First-principles data

r2SCAN run on amorphous InZnO_x (In/Zn = 2/1), In atom (bonded to 5 O; to 6 O without the defect; 2.49 Å from the defect) at an O vacancy holding one H (charge -1; as H on metal; the missing O was bonded to 4 In; nearest metals In at 1.7 Å, In at 2.4 Å, In at 2.5 Å, In at 2.5 Å and Zn at 2.8 Å) (remark: such values missed their lab check, which had only other elements; a learned potential made the glass; it may ionize in a larger cell; metals trap two of the electrons, and in HSE06 such forms are almost never as stable as charge +1; includes a lasting rearrangement of the glass) finished: quadrupole coupling C_Q of ¹¹⁵In = 287 MHz, field-gradient asymmetry η = 0.56
HSE06 on r2SCAN geometries run on amorphous InGaO_x (In/Ga = 3/1), In atom (bonded to 4 O; 3.92 Å from the defect) at interstitial H (charge -1; as H on metal; nearest metals In at 1.8 Å, In at 2.1 Å, In at 2.3 Å, In at 2.8 Å and In at 3.5 Å) (remark: such values missed their lab check, which had only other elements; a learned potential made the glass; usually not the lowest form at this charge) finished: quadrupole coupling C_Q of ¹¹⁵In = -301 MHz